Computed values

| compound | theory | remark | result |
|---|---|---|---|
| a-Al0.36Si0.31Mg0.17Zr0.16O0.66N0.66 | r²SCAN | a learned potential made the glass | total dielectric constant (electronic + ionic) 11.6 |
| a-Ge11.5As24Te26.4Se38.1 | a learned potential | - | volumetric mass density 4.624 g/cm3; total atom concentration 30.89 atoms/nm³; ⟨r⟩ 2.503 |
| amorphous Sb52Se48 | r2SCAN with HSE06's shift | a learned potential made the glass; this method failed a lab check: Tauc gap, between like materials | computed Tauc gap 0.822 eV |
| amorphous Si54B46 oxynitride with 50% N | r2SCAN+rVV10 | a learned potential made the glass | volumetric mass density 2.391 g/cm3; elastic modulus 115 GPa; mean cationic coordination number ⟨CN⟩ 3.51; mean bond length 1.586 Å; formation energy -1.79 eV per atom |
| amorphous Si50Al39Y11 oxide | r2SCAN with HSE06's shift | a learned potential made the glass | computed Tauc gap 6.45 eV; refractive index (633 nm) 1.599 |
| amorphous 67.5SiO2·16.6B2O3·15.9Al2O3 | r²SCAN | a learned potential made the glass | total dielectric constant (electronic + ionic) 4.46 |
| amorphous W74Ni26 alloy | r²SCAN | a learned potential made the glass | volumetric mass density 16.95 g/cm3; ⟨CN⟩ 12.6; mean bond length 2.777 Å; formation energy 0.310 eV per atom |
| amorphous 65.9SiO2·11.7La2O3·16.8TiO2·5.6ZrO2 | r2SCAN with HSE06's shift | a learned potential made the glass | computed Tauc gap 4.55 eV; refractive index (633 nm) 1.777 |
| a-Ge24Sb8Te18S50 | r2SCAN with HSE06's shift | a learned potential made the glass | refractive index (1550 nm) 2.608 |
| a-Si28C27H45 (at.%, mass density 2.255 g cm⁻³) | r2SCAN+rVV10 | a learned potential made the glass | elastic modulus 140 GPa; mean bond length 1.875 Å; formation energy -0.0205 eV per atom; hydrostatic stress (compression positive) 7.1 GPa |
| amorphous 42.8SiO2·41.6MgO·15.6Al2O3 | HSE | a learned potential made the glass | computed bandgap with tail states 5.40 eV |
| a-Si0.95B0.05O0.573N0.935 | r²SCAN | a learned potential made the glass | total dielectric constant (electronic + ionic) 6.71 |
| amorphous 46.4GeO2·29.8TiO2·10.5Nb2O5·13.3HfO2 | r²SCAN | a learned potential made the glass | total dielectric constant (electronic + ionic) 13.0 |
| a-Ga28In5As22Se45 | r²SCAN | a learned potential made the glass | total dielectric constant (electronic + ionic) 13.4 |
| amorphous Si91Ti9 oxide | a learned potential | - | volumetric mass density 2.226 g/cm3; total atom concentration 65.00 atoms/nm³; mean cationic coordination number 4.019 |
| amorphous 35Ta2O5·60.1TiO2·4.9Nb2O5 | r2SCAN+rVV10 | a learned potential made the glass | volumetric mass density 6.019 g/cm3; elastic modulus 97.3 GPa; mean cationic coordination number ⟨CN⟩ 5.56; mean bond length 1.941 Å; formation energy -3.12 eV per atom |
| amorphous C85Si15 at 2.808 g/cm³ | r2SCAN+rVV10 | a learned potential made the glass | elastic modulus 373 GPa; ⟨CN⟩ 3.55; mean bond length 1.644 Å; formation energy 0.578 eV per atom; hydrostatic stress (compression positive) 2.6 GPa |
| a-Ge47Sb23Se30 | r2SCAN with HSE06's shift | a learned potential made the glass | refractive index (1550 nm) 4.727 |
| amorphous 65SiO2·15.9Y2O3·11.5La2O3·7.6ZrO2 | r2SCAN+rVV10 | a learned potential made the glass | volumetric mass density 4.138 g/cm3; elastic modulus 85.7 GPa; mean cationic coordination number ⟨CN⟩ 5.35; mean bond length 2.087 Å; formation energy -3.39 eV per atom |
| amorphous 39.7Al2O3·52.9HfO2·7.4La2O3 | r2SCAN+rVV10 | a learned potential made the glass | volumetric mass density 6.176 g/cm3; elastic modulus 144 GPa; mean cationic coordination number ⟨CN⟩ 5.46; mean bond length 2.025 Å; formation energy -3.48 eV per atom |
| amorphous Fe50Co40B10 alloy | r²SCAN | a learned potential made the glass | volumetric mass density 7.961 g/cm3; ⟨CN⟩ 12.6; mean bond length 2.504 Å; formation energy 0.0471 eV per atom |
| a-Si0.78Al0.22O0.756N0.756 | r2SCAN+rVV10 | a learned potential made the glass | volumetric mass density 2.848 g/cm3; elastic modulus 163 GPa; mean cationic coordination number ⟨CN⟩ 4.05; mean bond length 1.733 Å; formation energy -1.95 eV per atom |
| amorphous 54.1TiO2·37.8ZrO2·8.1Ta2O5 | r2SCAN with HSE06's shift | a learned potential made the glass | computed Tauc gap 4.19 eV; refractive index (633 nm) 2.312 |
| a-As11Te50Se39 | r2SCAN with HSE06's shift | a learned potential made the glass | refractive index (1550 nm) 4.223 |